Computed values

Formula & Space group & Functional & Remark & Result \\
\hline
CaMg15 & P-6m2 & r2SCAN & - & bulk modulus 37 GPa \\
SrCuAu$_4$Ga$_2$ & R$\bar{3}$m & r2SCAN & - & number of electrons in occupied 4p states per Ga atom 2.6; centroid of the occupied Ga 4p PDOS (E$_F$ = 0) -3.48 eV \\
CsRbGa2I8 & R-3 & r2SCAN+rVV10 & - & average partial charge on cesium by Bader partitioning 0.85 e; average partial charge on rubidium by Bader partitioning 0.84 e; average partial charge on gallium by Bader partitioning 1.06 e; average partial charge on iodine by Bader partitioning -0.48 e \\
ZrCo$_4$Zn$_8$ & I4/mmm & r2SCAN & - & ε′(633 nm) -2.2; dielectric loss factor ε″ at 633 nm wavelength 20 \\
CmMo$_2$O$_7$F & P2/c & r2SCAN & - & abs(m$_s$) on Cm (SOC) 6.11 μB \\
Sr2Cu4GeAs3 & P-4m2 & r2SCAN & - & spectral reflectance R(λ) at 450 nm 36 %; spectral reflectance R(λ) at 550 nm 32 %; spectral reflectance R(λ) at 633 nm 41 %; spectral reflectance R(λ) at 650 nm 43 % \\
Tl$_2$Ta$_2$O$_7$ & Fd$\bar{3}$m & r2SCAN & - & nearest-neighbour Ta–O distance 1.99 Å; nearest-neighbour Tl–O distance 2.30 Å \\
AgIr(SO4)2 & C2/m & r2SCAN shifted to the HSE06 gap & - & n(589 nm) at 31° from the a axis 1.85; refractive index along the b axis at 589 nm 1.87; RI at 589 nm (28° from the c axis) 1.91 \\
YRhSn$_3$ & I4mm & r2SCAN & elastically unstable & elastic tensor component C$_{11}$ 116 GPa; elastic tensor component C$_{12}$ 57.3 GPa; elastic tensor component C$_{13}$ 62.3 GPa; elastic tensor component C$_{33}$ 123 GPa; elastic tensor component C$_{44}$ -0.8 GPa; elastic tensor component C$_{66}$ 23.2 GPa \\
Ca$_3$Ni$_2$Ge$_4$ & C2/m & r2SCAN & - & elastic tensor component C$_{46}$ -7.9 GPa \\
Mg$_2$ZrIn & P4/mmm & r2SCAN & - & rigidity modulus 47.6 GPa; Young's modulus of elasticity 117 GPa; Poisson ratio (ν) 0.22; ρ 4.94 g cm⁻³; bulk modulus (K) 70.2 GPa; elastic anisotropy (universal index) 0.74 \\
RaIF & P4/nmm & r2SCAN shifted to the HSE06 gap + spin-orbit coupling & - & refractive index n (λ → ∞) 1.89; electronic contribution to the dielectric constant 3.58; n at 589 nm 1.93; long-wavelength birefringence 0.008; birefringence Δn at 589 nm 0.009; constringence 32 \\
Sc$_2$MgAg$_6$ & C2/m & r2SCAN & - & Sc-3d N(E$_F$) per eV per Sc atom 1.10; Ag-4d N(E$_F$) per eV per Ag atom 0.041 \\
Ca$_8$PdIn$_2$ & C2/m & r2SCAN & - & nearest-neighbour Ca–Pd distance 2.97 Å; nearest-neighbour Ca–In distance 3.22 Å \\
C$_{10}$H$_8$CdN$_6$Se$_2$ & P2$_1$/c & r2SCAN+rVV10 & - & conduction-band effective mass along b 2.1 m₀; electron effective mass at 19° from the normal to the ab plane 36 m₀; electron mass 19° off the a-axis 50 m₀ \\
SrYPd$_2$P$_2$ & P$\bar{3}$m1 & r2SCAN & - & principal component of the electric field gradient at the strontium site -3.28 ×10²¹ V/m²; asymmetry parameter η of the Sr EFG tensor 0.00; Sr quadrupolar coupling magnitude 24.2 MHz; highest NQR transition frequency for Sr 4.03 MHz; principal component of the electric field gradient at the yttrium site -0.42 ×10²¹ V/m²; asymmetry parameter η of the Y EFG tensor 0.00 \\